Calculated properties

compound & symmetry & system & functional & average volume per atom [Å³/atom] \\
\hline
barium scandium oxide (Ba$_{2}$Sc$_{2}$O$_{5}$) & Pbam & pressurized to 8 GPa & rigid-ion Morse (force field) & 15 \\
In$_{2}$SbAs & P-6m2 & pressurized to 1 GPa & PET-MAD-S 1.6 (machine-learned potential) & 25 \\